DFT results

r2SCAN+rVV10 run on Mg₂MnCl₆ (magnesium manganese chloride) (C2/m, No. 12), moments aligned ferromagnetically (remark: doubtful) finished: directional harmonic mean hole mass ⟨1/mh*⟩⁻¹ = 1.519 mₑ
r²SCAN run on La₇O₅F₁₁ (C2, No. 5) finished: directional harmonic mean hole mass ⟨1/mh*⟩⁻¹ = 5.257 mₑ
r²SCAN run on Lu2S3 (Pnma), +2% uniaxial strain along [001] finished: directional harmonic mean hole mass ⟨1/mh*⟩⁻¹ = 0.525 mₑ, E(ε) − E(0) = 1.993 meV/atom, tension-positive uniaxial stress = 1.483 GPa
rev-vdW-DF2 run on NiN₄H₆O₄ (C2/m, No. 12), under 4 GPa pressure (remark: doubtful) finished: directional harmonic mean hole mass ⟨1/mh*⟩⁻¹ = 7.599 mₑ